DFT results

SrMgAuGa (R3m) / MACE-MPA-0 (machine-learned potential) (remark: without LO-TO splitting) / top zone-centre optical mode 218 cm^-1
TaMn$_4$Ru (No. 216), -2% biaxial strain in the (111) plane / r²SCAN (remark: without LO-TO splitting) / top zone-centre optical mode 310 cm^-1
Ir$_3$Si (No. 123) / MACE-MPA-0 (machine-learned potential) (remark: without LO-TO splitting) / top zone-centre optical mode 336 cm^-1
Cs2Sn2Cl5I (Amm2), +1% biaxial strain in the (001) plane / MACE-MPA-0 (machine-learned potential) (remark: without LO-TO splitting) / top zone-centre optical mode 255 cm^-1
Cd$_3$Zn$_4$Se$_7$ (No. 160), +2% biaxial strain in the (0001) plane / r²SCAN (remark: without LO-TO splitting) / top zone-centre optical mode 235 cm^-1
InGaI$_6$ (No. 5) / HSE06+D3(BJ) (remark: without LO-TO splitting) / top zone-centre optical mode 184 cm^-1
BeHgS2 (Cm), +1.5% biaxial strain in the (001) plane / PBEsol (remark: without LO-TO splitting) / top zone-centre optical mode 545 cm^-1
Cs$_2$AgCl$_7$ (No. 139) / MACE-MPA-0 (machine-learned potential) (remark: without LO-TO splitting) / top zone-centre optical mode 333 cm^-1
Al5As4Sb (I-4m2) / r²SCAN (remark: without LO-TO splitting) / top zone-centre optical mode 383 cm^-1
MnAgZnIn (No. 99) / PBEsol (remark: doubtful: it relaxed to a cell whose proportions differ from the given one's by over 8%; without LO-TO splitting) / top zone-centre optical mode 215 cm^-1
Cd2SnO4 (Pbam) / HSE06 (remark: without LO-TO splitting) / top zone-centre optical mode 624 cm^-1
NaFeS$_3$ (No. 148), -1% biaxial strain in the (0001) plane / PBEsol (remark: without LO-TO splitting) / top zone-centre optical mode 446 cm^-1
MgCd$_2$Hg$_2$S$_5$ (No. 44) / r²SCAN (remark: without LO-TO splitting) / top zone-centre optical mode 353 cm^-1
AlGeP (No. 160) / PBEsol (remark: without LO-TO splitting) / top zone-centre optical mode 430 cm^-1
CaCd$_3$O$_4$ (No. 221) / PBEsol (remark: without LO-TO splitting) / top zone-centre optical mode 388 cm^-1
In$_4$SeS$_3$ (No. 8), +0.5% biaxial strain in the (100) plane / HSE06+D3(BJ) (remark: without LO-TO splitting) / top zone-centre optical mode 319 cm^-1
Co$_2$Ni$_2$GePb (No. 99) / PBEsol (remark: without LO-TO splitting) / top zone-centre optical mode 308 cm^-1
Cs$_2$KYCl$_6$ (No. 225) / r²SCAN (remark: without LO-TO splitting) / top zone-centre optical mode 288 cm^-1
Ca$_2$RhNiZn (No. 44), at 3 GPa / PBEsol (remark: without LO-TO splitting) / top zone-centre optical mode 238 cm^-1
SrPb2Te3 (P-3m1) / r²SCAN (remark: without LO-TO splitting) / top zone-centre optical mode 137 cm^-1
Sr$_4$As$_2$BrI (No. 166) / r²SCAN (remark: without LO-TO splitting) / top zone-centre optical mode 188 cm^-1
Ir$_3$Au (No. 166) / r²SCAN (remark: without LO-TO splitting) / top zone-centre optical mode 201 cm^-1
SnHg$_3$Se$_2$Te$_2$ (No. 42), on the lattice of SnPb3Se2Te2 / LDA (remark: without LO-TO splitting) / top zone-centre optical mode 134 cm^-1
Hg$_2$Zn$_2$Se$_3$Te (No. 8) / PET-OMAD-S (machine-learned potential) (remark: without LO-TO splitting) / top zone-centre optical mode 211 cm^-1